First-principles data

metathesis reaction SnH2Cl2 + AlH3 → SnH3Cl + AlH2Cl in the gas phase by PW6B95-D3(BJ)//ωB97X-D3(BJ) (remark: not checked against measurements; part of the path wasn't followed, so the barrier may be higher) → transition-state enthalpy at 298 K (relative to the separated reactants, singlet path) -57.5 kJ/mol
metathesis reaction MoOF4 + BCl3 → MoOClF3 + BCl2F in the gas phase by PBE0-D3(BJ)//ωB97X-D3(BJ) (remark: not checked against measurements) → transition-state enthalpy at 298 K (relative to the separated reactants, singlet path, step 1 of 2) 8.3 kJ/mol
metathesis reaction BBr3 + TiCl4 → BBr2Cl + TiBrCl3 in the gas phase by PW6B95-D3(BJ)//ωB97X-D3(BJ) (remark: not checked against measurements) → transition-state enthalpy at 298 K (relative to the separated reactants, singlet path, step 1 of 2) 29.5 kJ/mol
metathesis reaction SiH(OCH3)3 + SiH4 → SiH2(OCH3)2 + SiH3OCH3 in the gas phase by ωB97M-V//ωB97X-D3(BJ) (remark: not checked against measurements; part of the path wasn't followed, so the barrier may be higher) → transition-state enthalpy at 298 K (relative to the separated reactants, singlet path) 103.0 kJ/mol